## Ta5Al3 (space group Fmmm), substitutional Hf impurity at the Ta site (14-fold site), 1-in-20 replacement
PBEsol results
substitution energy E_sub: 0.16 eV

## β-GaSe (space group P63/mmc), substitutional Pt impurity at the Ga site, 1-in-16 replacement
HSE06+D3(BJ) results
remark: doubtful: it includes the strain energy of another functional's geometry
substitution energy E_sub: 2.53 eV

## VNi (space group Pnma), substitutional Co impurity at the Ni site (11-fold site), 1-in-16 replacement
MACE-MPA-0 (machine-learned potential) results
substitution energy E_sub: 0.05 eV

## Ti5Zn2Al (space group I4/mmm), V substituting for Ti (next to 4 Al and 8 Ti), 1 in 20
BEEF-vdW results
substitution energy E_sub: 0.29 eV